Computed values

We ran r²SCAN with half a core hole on an O atom (neighbours Ga at 1.83 Å (which has 4 O), Zn at 1.93 Å (4 O), Zn at 2.02 Å (4 O), Zn at 2.19 Å (5 O)) in In-Ga-Zn oxide (amorphous, 2:3:1 metal atomic ratio) (pristine, quenched model 2, 1 eV broadening, energies calibrated against the measured ZnO peak) (remark: not checked against measurements; a learned potential made the glass) and found that its cross section at the 1st of 3 maxima in the O K-edge NEXAFS spectrum is 1.35 Mb, its O K-edge absorption cross section at the 2nd of 3 peaks is 1.41 Mb and its O K-edge XAS peak height (absolute cross section, 3rd of 3 peaks) is 0.48 Mb.
We ran r²SCAN with a full core hole on an O atom (neighbours Zn at 1.97 Å (which has 4 O), In at 2.11 Å (4 O), In at 2.17 Å (6 O); 2.33 Å from the defect) at an O vacancy (charge +2; the missing O was bonded to 3 In and 1 Zn; nearest metals In at 2.1 Å, In at 2.2 Å, Zn at 2.3 Å, In at 2.7 Å and Zn at 3.2 Å) in amorphous In-Zn oxide (In:Zn = 2:1) (1 eV broadening, energy scale calibrated to ZnO's measured peak) (remark: not checked against measurements; a learned potential made the glass; includes a lasting rearrangement of the glass) and found that its cross section at the 1st of 5 maxima in the O K-edge NEXAFS spectrum is 0.84 Mb, its O K-edge absorption cross section at the 2nd of 5 peaks is 0.79 Mb, its O K-edge XAS peak height (absolute cross section, 3rd of 5 peaks) is 0.77 Mb, its O K-edge XAS intensity at the top of peak 4 of 5 (as a cross section) is 0.44 Mb and its O K-edge XAS intensity at the top of peak 5 of 5 (as a cross section) is 0.36 Mb.
We ran LAK with a full core hole on r²SCAN geometries on an O atom (neighbours Ga at 1.79 Å (which has 4 O), In at 2.08 Å (6 O), In at 2.19 Å (6 O)) in amorphous InGaZnO4 (cooled at 3 K/ps) (defect-free, quenched sample 7, 1 eV broadening, energy scale calibrated to ZnO's measured peak) (remark: not checked against measurements; a learned potential made the glass) and found that its cross section at the 1st of 3 maxima in the O K-edge NEXAFS spectrum is 0.93 Mb, its O K-edge absorption cross section at the 2nd of 3 peaks is 0.81 Mb and its O K-edge XAS peak height (absolute cross section, 3rd of 3 peaks) is 0.45 Mb.
We ran r²SCAN with a full core hole on an O atom (neighbours Zn at 1.96 Å (which has 4 O), In at 2.13 Å (5 O), In at 2.20 Å (6 O), Zn at 2.23 Å (5 O)) in amorphous In-Zn oxide (In:Zn = 1:5) (defect-free, quenched sample 5, 1 eV broadening, energy scale calibrated to ZnO's measured peak) (remark: not checked against measurements; a learned potential made the glass) and found that its cross section at the 1st of 3 maxima in the O K-edge NEXAFS spectrum is 0.96 Mb, its O K-edge absorption cross section at the 2nd of 3 peaks is 0.73 Mb and its O K-edge XAS peak height (absolute cross section, 3rd of 3 peaks) is 0.38 Mb.
When an O atom (neighbours Ga at 1.85 Å (which has 4 O), Ga at 1.92 Å (4 O), Ga at 1.96 Å (5 O); 2.21 Å from the defect) at an O vacancy (charge +2; the missing O was bonded to 3 Ga; nearest metals Ga at 2.0 Å, Ga at 2.2 Å, Ga at 2.4 Å, Zn at 3.1 Å and Ga at 3.1 Å) in amorphous Ga-Zn oxide (Ga:Zn = 2:1) (1 eV broadening, energy scale calibrated to ZnO's measured peak) is calculated with r²SCAN with a full core hole (remark: not checked against measurements; a learned potential made the glass), the cross section at the 1st of 3 maxima in the O K-edge NEXAFS spectrum is 1.48 Mb, the O K-edge absorption cross section at the 2nd of 3 peaks is 0.67 Mb and the O K-edge XAS peak height (absolute cross section, 3rd of 3 peaks) is 0.41 Mb.
When an O atom (neighbours Ga at 1.86 Å (which has 4 O), Ga at 1.88 Å (4 O), In at 2.10 Å (6 O); 2.23 Å from the defect) at an O vacancy (charge 0; the missing O was bonded to 3 In and 1 Ga; nearest metals In at 1.7 Å, Ga at 2.1 Å, In at 2.3 Å, In at 2.4 Å and Ga at 3.0 Å) in a-In-Ga-O (cation ratio In:Ga = 1:2) (broadened by 1 eV, energy scale aligned to the experimental peak of ZnO) is calculated with r²SCAN with a full core hole (remark: not checked against measurements; a learned potential made the glass), the cross section at the 1st of 3 maxima in the O K-edge NEXAFS spectrum is 1.00 Mb, the O K-edge absorption cross section at the 2nd of 3 peaks is 0.93 Mb and the O K-edge XAS peak height (absolute cross section, 3rd of 3 peaks) is 0.42 Mb.
We ran r²SCAN with a full core hole on an O atom (neighbours Zn at 1.98 Å (which has 4 O), Zn at 2.04 Å (4 O), In at 2.20 Å (6 O), In at 2.24 Å (5 O)) in a-In-Zn-O (cation ratio In:Zn = 1:3) (pristine, quenched model 6, 1 eV broadening, energies calibrated against the measured ZnO peak) (remark: not checked against measurements; a learned potential made the glass) and found that its cross section at the 1st of 2 maxima in the O K-edge NEXAFS spectrum is 1.07 Mb and its O K-edge absorption cross section at the 2nd of 2 peaks is 0.45 Mb.
We ran r²SCAN with half a core hole on an O atom (neighbours Ga at 1.95 Å (which has 5 O), In at 2.08 Å (5 O), In at 2.09 Å (6 O), Ga at 2.27 Å (5 O)) in a-In-Ga-O (cation ratio In:Ga = 1:5) (pristine, quenched model 1, 1 eV broadening, energies calibrated against the measured ZnO peak) (remark: not checked against measurements; a learned potential made the glass) and found that its cross section at the 1st of 3 maxima in the O K-edge NEXAFS spectrum is 0.97 Mb, its O K-edge absorption cross section at the 2nd of 3 peaks is 1.00 Mb and its O K-edge XAS peak height (absolute cross section, 3rd of 3 peaks) is 0.80 Mb.
When an O atom (neighbours Ga at 1.81 Å (which has 4 O), Zn at 1.90 Å (4 O), Zn at 1.99 Å (4 O)) in a-Ga-Zn-O (cation ratio Ga:Zn = 1:1) (pristine, quenched model 6, 1 eV broadening, energies calibrated against the measured ZnO peak) is calculated with r²SCAN with a full core hole (remark: not checked against measurements; a learned potential made the glass), the cross section at the 1st of 2 maxima in the O K-edge NEXAFS spectrum is 1.32 Mb and the O K-edge absorption cross section at the 2nd of 2 peaks is 0.46 Mb.
We ran r²SCAN with a full core hole on an O atom (neighbours Zn at 1.91 Å (which has 4 O), Zn at 1.94 Å (4 O), In at 2.01 Å (5 O); 3.25 Å from the defect) at an O vacancy (charge +2; the missing O was bonded to 1 In, 1 Ga and 1 Zn; nearest metals Zn at 2.2 Å, In at 2.2 Å, Ga at 2.3 Å, Zn at 3.3 Å and In at 3.4 Å) in In-Ga-Zn oxide (amorphous, 4:2:3 metal atomic ratio) (broadened by 1 eV, energy scale aligned to the experimental peak of ZnO) (remark: not checked against measurements; a learned potential made the glass) and found that its cross section at the 1st of 3 maxima in the O K-edge NEXAFS spectrum is 0.80 Mb, its O K-edge absorption cross section at the 2nd of 3 peaks is 0.94 Mb and its O K-edge XAS peak height (absolute cross section, 3rd of 3 peaks) is 0.67 Mb.
When an O atom (neighbours Zn at 1.84 Å (which has 3 O), Zn at 1.98 Å (4 O), Zn at 2.00 Å (4 O), Zn at 2.02 Å (4 O); 3.3 Å from the defect) at an O vacancy (charge +2; the missing O was bonded to 4 Zn; nearest metals Zn at 2.4 Å, Zn at 2.5 Å, Zn at 2.7 Å, Zn at 2.8 Å and Zn at 3.2 Å) in a-Ga-Zn-O (cation ratio Ga:Zn = 1:2) (broadened by 1 eV, energy scale aligned to the experimental peak of ZnO) is calculated with r²SCAN with half a core hole (remark: not checked against measurements; a learned potential made the glass), the cross section at the 1st of 3 maxima in the O K-edge NEXAFS spectrum is 0.81 Mb, the O K-edge absorption cross section at the 2nd of 3 peaks is 1.20 Mb and the O K-edge XAS peak height (absolute cross section, 3rd of 3 peaks) is 0.61 Mb.
We ran r²SCAN with a full core hole on an O atom (neighbours Zn at 1.84 Å (which has 4 O), Zn at 1.87 Å (5 O), Zn at 1.93 Å (5 O)) in In-Ga-Zn oxide (amorphous, 1:3:6 metal atomic ratio) (pristine, quenched model 8, 1 eV broadening, energies calibrated against the measured ZnO peak) (remark: not checked against measurements; a learned potential made the glass) and found that its cross section at the 1st of 3 maxima in the O K-edge NEXAFS spectrum is 1.03 Mb, its O K-edge absorption cross section at the 2nd of 3 peaks is 0.53 Mb and its O K-edge XAS peak height (absolute cross section, 3rd of 3 peaks) is 0.50 Mb.